First-principles data

Task: estimate the rev-vdW-DF2 result for a bilayer of GaSe-type Ga2SeTe (Te-Ga-Ga-Se from the bottom) on SnSe2 sliding from AbC AccA to AbC BaaB stacking (sites labeled bottom to top, uppercase for anions and lowercase for cations, strained to the same lattice parameter) (remark: not checked against measurements).
Answer: cell parameter a 3.892 Å